Computed values

| crystal | space group | system | theory | remark | result |
|---|---|---|---|---|---|
| La$_6$GePb$_2$ | Amm2 | - | HSE06 | - | density of states within about 0.2 eV of the Fermi level 0.650 states/eV per atom |
| Np$_2$Rh$_2$In | P4/mbm | - | r2SCAN | - | density of states within about 0.2 eV of the Fermi level 0.982 states/eV per atom; spin polarisation near the Fermi level 44.49 %; largest spin moment on one atom 3.569 μB |
| AgZn$_5$ | Cmmm | -2.25% strain applied along the [010] axis | PBEsol | - | density of states within about 0.2 eV of the Fermi level 0.305 states/eV per atom; energy relative to the unstrained cell 1.981 meV/atom; uniaxial stress, positive in tension -1.415 GPa |
| TaS$_2$ | P4$_2$/mnm | - | MS-PBEl | - | density of states within about 0.2 eV of the Fermi level 0.447 states/eV per atom |
| Rb3NiH6 | Fm-3m | - | AM05 | - | density of states within about 0.2 eV of the Fermi level 0.303 states/eV per atom; shear modulus (Hill average) 11.37 GPa; Young's modulus (Hill average) 28.65 GPa; elastic constant C11 34.67 GPa; elastic constant C12 12.43 GPa; elastic constant C44 11.55 GPa |
| NiAgPd2In2 | P3m1 | - | HSE06 | - | density of states within about 0.2 eV of the Fermi level 0.330 states/eV per atom |
| Ag3In | I4/mmm | -0.8% uniaxial strain along [001] | MS2 | - | density of states within about 0.2 eV of the Fermi level 0.283 states/eV per atom; mean Fermi velocity 13.13 10⁵ m/s |
| Ni$_5$CuP | P4/mmm | keeping the Pt$_5$CuP lattice | PBEsol | - | density of states within about 0.2 eV of the Fermi level 1.577 states/eV per atom; spin polarisation near the Fermi level -18.15 %; largest spin moment on one atom 0.163 μB |
| MoRu$_8$ | I4/mmm | - | LAK | - | density of states within about 0.2 eV of the Fermi level 1.052 states/eV per atom |
| NbVPd6 | P-6m2 | - | HSE06 | - | density of states within about 0.2 eV of the Fermi level 0.292 states/eV per atom; spin polarisation near the Fermi level 36.66 %; largest spin moment on one atom 2.206 μB |
| Pd$_7$Pb | Fm$\bar{3}$m | at 4 gigapascals | r2SCAN+SOC | - | density of states within about 0.2 eV of the Fermi level 1.109 states/eV per atom |
| ordered Sn$_{0.375}$Ge$_{0.25}$Si$_{0.375}$ | P3m1 | at 3 gigapascals | PBEsol | - | density of states within about 0.2 eV of the Fermi level 0.186 states/eV per atom |
| ScAgNiGa | F$\bar{4}$3m | - | TM | - | density of states within about 0.2 eV of the Fermi level 0.580 states/eV per atom; mean Fermi velocity 4.365 10⁵ m/s |
| Sc2PSe | Pmmn | - | r2SCAN | - | density of states within about 0.2 eV of the Fermi level 0.331 states/eV per atom; shear modulus (Hill average) 63.77 GPa; Young's modulus (Hill average) 155.6 GPa; Poisson's ratio (Hill average) 0.220; longitudinal speed of sound in a polycrystal 6.483 km/s; transverse speed of sound in a polycrystal 3.883 km/s |
| Zr2Ni3Cu3 | R32 | - | r2SCAN | - | density of states within about 0.2 eV of the Fermi level 0.419 states/eV per atom |
| LaBi | P4/mmm | - | PBEsol | - | density of states within about 0.2 eV of the Fermi level 0.484 states/eV per atom; shear modulus (Hill average) 14.12 GPa; Young's modulus (Hill average) 39.15 GPa; elastic constant C11 108.4 GPa; elastic constant C12 36.37 GPa; elastic constant C13 31.39 GPa |
| Mg2RuGa | P63/mmc | - | r2SCAN | - | density of states within about 0.2 eV of the Fermi level 0.498 states/eV per atom |
| MgV$_2$B$_6$ | P6/mmm | - | HSE03 | - | density of states within about 0.2 eV of the Fermi level 0.218 states/eV per atom |
| La3RhPd2Ga3 | P-62m | - | HSE06 | - | density of states within about 0.2 eV of the Fermi level 0.444 states/eV per atom |
| AgFe$_2$SbTe$_4$ | I$\bar{4}$2m | - | LDA | not the ground state | density of states within about 0.2 eV of the Fermi level 1.345 states/eV per atom; spin polarisation near the Fermi level -67.98 %; largest spin moment on one atom 3.102 μB |
| WRhNi$_2$ | I4/mmm | (100) biaxial strain, ε = -1.5% | MN15-L | doubtful: the average over energy may be far from the value at the Fermi level itself, and can even change the other way | density of states within about 0.2 eV of the Fermi level 0.647 states/eV per atom |
| ZrTaAu$_8$ | Cmmm | - | r2SCAN | - | density of states within about 0.2 eV of the Fermi level 0.465 states/eV per atom |
| Au$_2$NiSn | R3m | +5.4% shear deformation between [1$\bar{1}$00] and [0001] | HSE06 | - | density of states within about 0.2 eV of the Fermi level 0.380 states/eV per atom; mean Fermi velocity 8.618 10⁵ m/s; energy relative to the unstrained cell 2.033 meV/atom; shear stress 0.731 GPa |
| NiAuSb$_4$ | P4/mmm | - | HSE06 | - | density of states within about 0.2 eV of the Fermi level 0.336 states/eV per atom |